Q: What does r²SCAN+rVV10 give for a free-standing (100) film of 6 cation layers cut from antipolar orthorhombic (Pbca) HfO2 (indexed on a 10.0 × 5.2 × 5.0 Å cell, with 3 H2O taken up on each face per 26 Å² cell) (remark: this method missed its lab check; the bare film is only metastable)?
A: The total-energy change on adsorption per H2O added to the pristine slab (negative if stabilizing) is -1.570 eV.